HfZrO$_4$ (HZO) (Pc, no. 7), (Ga$_\text{Hf}$ + W$_\text{Hf}$) complex, polar orthorhombic phase, Hf and Zr in alternate (001) planes, charge -2, spin 3/2, about C1 symmetry, nucleus: Hf with 7 O at 2.04 to 2.26 Å, 3.43 Å from the atom with the most spin
functional: HSE06
remark: hardly checked against measurements for such a metal; the isotropic part lacks core polarization
¹⁷⁷Hf HFC principal value A$_{ii}$ (lowest in magnitude): 4.07 MHz
¹⁷⁷Hf A-tensor eigenvalue of intermediate magnitude: 4.34 MHz
¹⁷⁷Hf HFC principal value A$_{ii}$ (greatest in magnitude): 4.78 MHz

monoclinic hafnium dioxide, (Lu$_\text{Hf}$ + Ti$_\text{Hf}$) complex, charge 0, spin 1/2, about C1 symmetry, nucleus: Hf with 7 O at 2.04 to 2.23 Å, 2.23 Å from the atom with the most spin
functional: HSE06
remark: hardly checked against measurements for such a metal; the isotropic part lacks core polarization
¹⁷⁷Hf HFC principal value A$_{ii}$ (lowest in magnitude): -13.3 MHz
¹⁷⁷Hf A-tensor eigenvalue of intermediate magnitude: -13.8 MHz
¹⁷⁷Hf HFC principal value A$_{ii}$ (greatest in magnitude): -15.6 MHz